Simulation summary

Ir (Fm-3m, no. 225), (111)[11-2] shear superimposed on a constant hydrostatic tensile stress of 2 GPa, other stress components relaxed, stress and strain relative to the hydrostatic state
functional: DFT (r2SCAN)
strain enthalpy ΔH at shear strain γ = 1.4%: 1.8 meV per atom
strain enthalpy ΔH at shear strain γ = 3.5%: 11.2 meV per atom
strain enthalpy ΔH at shear strain γ = 7%: 43.2 meV per atom
strain enthalpy ΔH at shear strain γ = 10.5%: 91.8 meV per atom

RuAl (Pm-3m), under a constant hydrostatic tension of 2 GPa, in tension along [100], other stresses relaxed, stress and strain counted from the hydrostatic state
functional: DFT (r2SCAN)
enthalpy per atom at 1% tensile strain relative to zero strain: 0.9 meV per atom
enthalpy per atom at 2.5% tensile strain relative to zero strain: 5.7 meV per atom
enthalpy per atom at 5% tensile strain relative to zero strain: 22.1 meV per atom
enthalpy per atom at 7.5% tensile strain relative to zero strain: 47.5 meV per atom
enthalpy per atom at 10% tensile strain relative to zero strain: 80.8 meV per atom
enthalpy per atom at 12.5% tensile strain relative to zero strain: 120.9 meV per atom

C (Fd-3m, no. 227), uniaxial tension along [100] superimposed on a constant hydrostatic pressure of 8 GPa, other stress components relaxed, stress and strain relative to the hydrostatic state
functional: DFT (r2SCAN)
enthalpy per atom at 30% tensile strain relative to zero strain: 1363.6 meV per atom
enthalpy per atom at 32.5% tensile strain relative to zero strain: 1559.9 meV per atom
enthalpy per atom at 35% tensile strain relative to zero strain: 1762.1 meV per atom
enthalpy per atom at 37.5% tensile strain relative to zero strain: 1968.8 meV per atom
enthalpy per atom at 40% tensile strain relative to zero strain: 2177.9 meV per atom
enthalpy per atom at 42.5% tensile strain relative to zero strain: 2386.4 meV per atom

AlNi (Pm-3m, no. 221), uniaxial tension along [100] superimposed on a constant hydrostatic pressure of 8 GPa, other stress components relaxed, stress and strain relative to the hydrostatic state
functional: DFT (r2SCAN)
enthalpy per atom at 1% tensile strain relative to zero strain: 0.5 meV per atom
enthalpy per atom at 2.5% tensile strain relative to zero strain: 2.7 meV per atom
enthalpy per atom at 5% tensile strain relative to zero strain: 9.5 meV per atom
enthalpy per atom at 7.5% tensile strain relative to zero strain: 19.3 meV per atom
enthalpy per atom at 10% tensile strain relative to zero strain: 31.6 meV per atom
enthalpy per atom at 12.5% tensile strain relative to zero strain: 45.3 meV per atom

CoSi2 (Fm-3m, no. 225), C1 (fluorite) structure, pulled along [100] with a hydrostatic tensile preload held at 2 GPa, other stresses relaxed, stress and strain net of the preload
functional: DFT (r2SCAN)
remark: run without spin, though a magnetic state lies lower at the highest stress; past the first instability in r2SCAN
enthalpy per atom at 60% tensile strain relative to zero strain: 1044.3 meV per atom
enthalpy per atom at 62.5% tensile strain relative to zero strain: 1108.2 meV per atom
enthalpy per atom at 65% tensile strain relative to zero strain: 1171.4 meV per atom

GaAs (F-43m), under a constant hydrostatic pressure of 8 GPa, in shear on (111) along [11-2], other stresses relaxed, stress and strain counted from the hydrostatic state
functional: DFT (r2SCAN)
strain enthalpy ΔH at shear strain γ = 21%: 88.0 meV per atom
strain enthalpy ΔH at shear strain γ = 24.5%: 113.2 meV per atom
strain enthalpy ΔH at shear strain γ = 28%: 138.9 meV per atom
strain enthalpy ΔH at shear strain γ = 31.5%: 164.7 meV per atom
strain enthalpy ΔH at shear strain γ = 35%: 189.9 meV per atom

MoSi2 (I4/mmm, no. 139), C11b lattice, shear plane (110), shear direction [1-11], 8 GPa isotropic pressure maintained, all other σij relaxed, σ and ε taken from the pressurized state
functional: DFT (r2SCAN)
strain enthalpy ΔH at shear strain γ = 21%: 325.1 meV per atom
strain enthalpy ΔH at shear strain γ = 24.5%: 419.5 meV per atom
strain enthalpy ΔH at shear strain γ = 28%: 514.9 meV per atom
strain enthalpy ΔH at shear strain γ = 31.5%: 604.9 meV per atom

Al (Fm-3m, no. 225), uniaxial tension along [111] superimposed on a constant hydrostatic pressure of 8 GPa, other stress components relaxed, stress and strain relative to the hydrostatic state
functional: DFT (r2SCAN)
enthalpy per atom at 1% tensile strain relative to zero strain: 0.8 meV per atom
enthalpy per atom at 2.5% tensile strain relative to zero strain: 4.8 meV per atom
enthalpy per atom at 5% tensile strain relative to zero strain: 18.0 meV per atom
enthalpy per atom at 7.5% tensile strain relative to zero strain: 38.3 meV per atom
enthalpy per atom at 10% tensile strain relative to zero strain: 64.6 meV per atom
enthalpy per atom at 12.5% tensile strain relative to zero strain: 95.6 meV per atom

W (Im-3m, no. 229), uniaxial tension along [100] superimposed on a constant hydrostatic pressure of 8 GPa, other stress components relaxed, stress and strain relative to the hydrostatic state
functional: DFT (r2SCAN)
enthalpy per atom at 15% tensile strain relative to zero strain: 326.5 meV per atom
enthalpy per atom at 17.5% tensile strain relative to zero strain: 401.8 meV per atom

Ge (Fd-3m), under a constant hydrostatic tension of 2 GPa, in tension along [111], other stresses relaxed, stress and strain counted from the hydrostatic state
functional: DFT (r2SCAN)
enthalpy per atom at 15% tensile strain relative to zero strain: 169.6 meV per atom
enthalpy per atom at 16% tensile strain relative to zero strain: 188.3 meV per atom
enthalpy per atom at 17.5% tensile strain relative to zero strain: 214.2 meV per atom
enthalpy per atom at 20% tensile strain relative to zero strain: 256.4 meV per atom

TaN (P-6m2), WC-type structure, under a constant hydrostatic tension of 2 GPa, in tension along [0001], other stresses relaxed, stress and strain counted from the hydrostatic state
functional: DFT (r2SCAN)
remark: past the first instability in r2SCAN
enthalpy per atom at 17.5% tensile strain relative to zero strain: 624.7 meV per atom
enthalpy per atom at 20% tensile strain relative to zero strain: 785.6 meV per atom
enthalpy per atom at 22.5% tensile strain relative to zero strain: 957.0 meV per atom
enthalpy per atom at 25% tensile strain relative to zero strain: 1137.0 meV per atom
enthalpy per atom at 27.5% tensile strain relative to zero strain: 1323.5 meV per atom
enthalpy per atom at 30% tensile strain relative to zero strain: 1514.6 meV per atom

Rh (Fm-3m, no. 225), uniaxial tension along [111] superimposed on a constant hydrostatic pressure of 8 GPa, other stress components relaxed, stress and strain relative to the hydrostatic state
functional: DFT (r2SCAN)
remark: run without spin, though a magnetic state lies lower at the highest stress; past the first instability in r2SCAN
enthalpy per atom at 10% tensile strain relative to zero strain: 171.8 meV per atom
enthalpy per atom at 12.5% tensile strain relative to zero strain: 249.9 meV per atom
enthalpy per atom at 15% tensile strain relative to zero strain: 334.5 meV per atom
enthalpy per atom at 17.5% tensile strain relative to zero strain: 423.2 meV per atom
enthalpy per atom at 20% tensile strain relative to zero strain: 514.2 meV per atom
enthalpy per atom at 22.5% tensile strain relative to zero strain: 605.9 meV per atom

Mo (Im-3m, no. 229), uniaxial tension along [111] superimposed on a constant hydrostatic pressure of 4 GPa, other stress components relaxed, stress and strain relative to the hydrostatic state
functional: DFT (r2SCAN)
enthalpy per atom at 1% tensile strain relative to zero strain: 1.3 meV per atom
enthalpy per atom at 2.5% tensile strain relative to zero strain: 8.0 meV per atom
enthalpy per atom at 5% tensile strain relative to zero strain: 30.3 meV per atom
enthalpy per atom at 7.5% tensile strain relative to zero strain: 64.1 meV per atom
enthalpy per atom at 10% tensile strain relative to zero strain: 107.1 meV per atom
enthalpy per atom at 12.5% tensile strain relative to zero strain: 156.5 meV per atom

GaN (P6_3mc, no. 186), wurtzite-type, uniaxial tension along [2-1-10] superimposed on a constant 4 GPa hydrostatic pressure, other stresses relaxed, stress and strain excluding the hydrostatic preload
functional: DFT (r2SCAN)
enthalpy per atom at 15% tensile strain relative to zero strain: 185.8 meV per atom
enthalpy per atom at 17.5% tensile strain relative to zero strain: 240.6 meV per atom
enthalpy per atom at 20% tensile strain relative to zero strain: 298.3 meV per atom
enthalpy per atom at 22.5% tensile strain relative to zero strain: 357.4 meV per atom
enthalpy per atom at 23.8% tensile strain relative to zero strain: 388.2 meV per atom
enthalpy per atom at 25% tensile strain relative to zero strain: 415.8 meV per atom

Ta (Im-3m, no. 229), constant hydrostatic P = −2 GPa, tension ∥ [111], other σij relaxed, σ and ε referenced to the state under P alone
functional: DFT (r2SCAN)
enthalpy per atom at 1% tensile strain relative to zero strain: 1.1 meV per atom
enthalpy per atom at 2.5% tensile strain relative to zero strain: 6.8 meV per atom
enthalpy per atom at 5% tensile strain relative to zero strain: 26.5 meV per atom
enthalpy per atom at 7.5% tensile strain relative to zero strain: 55.6 meV per atom
enthalpy per atom at 8.8% tensile strain relative to zero strain: 71.6 meV per atom

InP (F-43m, no. 216), [11-2] shear on (111) at fixed hydrostatic p = 4 GPa, other σij relaxed, σ and ε taken with respect to the unsheared state at p
functional: DFT (r2SCAN)
strain enthalpy ΔH at shear strain γ = 1.4%: 0.4 meV per atom
strain enthalpy ΔH at shear strain γ = 3.5%: 2.3 meV per atom
strain enthalpy ΔH at shear strain γ = 7%: 8.9 meV per atom
strain enthalpy ΔH at shear strain γ = 10.5%: 19.2 meV per atom
strain enthalpy ΔH at shear strain γ = 14%: 32.5 meV per atom
strain enthalpy ΔH at shear strain γ = 17.5%: 48.5 meV per atom